{"formula": "KLiTaNbO6", "sg": "F-43m, no. 216", "xc": "GGA-PBE", "remark": "doubtful", "hole conductivity effective mass (directional harmonic mean) [m₀]": 1.540}
{"formula": "rhombohedral Bi", "sg": "R-3m", "case": "(11-20) surface, 11.5 Å film", "xc": "DFT-LDA", "remark": "doubtful", "electronic density of states near the Fermi level (within about 0.2 eV) [states/eV per atom]": 0.126}
{"formula": "TiVSe2Te2", "sg": "Pm, no. 6", "case": "2D slab, 2 ML", "xc": "DFT-LDA", "remark": "doubtful", "vacuum work function [eV]": 4.8}
{"formula": "zinc-blende GaAs", "sg": "F-43m", "case": "(110) surface, 12.2 Å film", "xc": "GGA-PBE", "surface formation energy [J m⁻²]": 0.6, "expt.": "surface energy 0.87 J/m² ((110) face, fracture energy, fracture experiments)"}
{"formula": "Ta2Co(101) surface", "sg": "I4/mcm, no. 140", "case": "d_slab = 5.8 Å", "xc": "GGA-PBE", "electronic density of states near the Fermi level (within about 0.2 eV) [states/eV per atom]": 1.288}
{"formula": "TaWSi4", "sg": "C2/m, no. 12", "case": "neutral vacant W site (Va_W), 36-atom cell, chemical potentials of the pure elements", "xc": "r2SCAN meta-GGA", "remark": "doubtful: it includes the strain energy of another functional's geometry", "ΔEf [eV]": 4.1}
{"formula": "Hf2ZrMoPb2", "sg": "C2/m, no. 12", "case": "neutral Pb on the Hf site (Pb_Hf), 36-atom cell, chemical potentials of the pure elements", "xc": "GGA-PBEsol", "ΔEf [eV]": 1.8}
{"formula": "PdNi3", "sg": "P21/m", "xc": "SevenNet-l3i5 (machine-learned potential)", "bulk modulus B [GPa]": 183}